compound	space group	system	theory	remark	surface energy [J/m^2]
MgRhSb	F-43m	(331) surface	DFT (r2SCAN)	-	1.05
(01-12) β-TeO3 surface	-	-	DFT (r2SCAN)	-	1.36
(001) AlSrSi5O2N7 surface	No. 1	-	DFT (r2SCAN)	may be polar	2.37
(0001) C36 Zn2Nb surface	-	-	DFT (r2SCAN)	-	2.05
(101) BaSiP2O8 surface	No. 12	-	DFT (r2SCAN)	-	0.78
(0001) GaCoFe3 surface	No. 166	-	DFT (r2SCAN)	-	2.33
(0001) ScRbO2 surface	No. 194	-	DFT (r2SCAN)	may be polar	2.40
(0001) layered NbLiO2 surface	-	-	DFT (r2SCAN)	may be polar	2.28